Computed values

Calculations on Ge<sub>4</sub>ScBi<sub>3</sub>Te<sub>10</sub> in Pm, #6 (under biaxial strain of +1.5% in the (001) plane) with DFT (r2SCAN) yield a lattice parameter along the a axis of 9.829 Å, a unit cell dimension b of 6.117 Å, a c-axis length of 10.01 Å, a ρ of 6.181 g/cm^3, an average distance from each atom to its closest neighbor of 2.846 Å and a distance from bismuth to the closest atom in its first coordination shell of 2.920 Å. With DFT (PBEsol), we obtain for Ni2GeSi in P21/m a lattice parameter along the a axis of 5.229 Å, a unit cell dimension b of 3.371 Å, a c-axis length of 5.664 Å, a ρ of 7.256 g/cm^3, an average distance from each atom to its closest neighbor of 2.292 Å and a conventional-cell β of 90.10 degrees. Experimentally, Li2BeSiO4 (liberite, Pc) has a density of 2.69 g/cm³ (measured specific gravity). Calculations on Li2BeSiO4 in C2221 with DFT (PBEsol) yield a lattice parameter along the a axis of 6.859 Å, a unit cell dimension b of 6.921 Å, a c-axis length of 6.115 Å, a ρ of 2.631 g/cm^3, an average distance from each atom to its closest neighbor of 1.710 Å and a distance from silicon to the closest atom in its first coordination shell of 1.636 Å. Calculations on NaLiMn4S8 in F-43m (at 5 GPa) with DFT (PBEsol) yield a lattice parameter along the a axis of 9.708 Å, a ρ of 3.675 g/cm^3, an average distance from each atom to its closest neighbor of 2.292 Å, a distance from sulfur to the closest atom in its first coordination shell of 2.279 Å, a maximum first-shell S–neighbour separation r<sub>max</sub> of 2.401 Å and a change in cell volume of -5.721 %.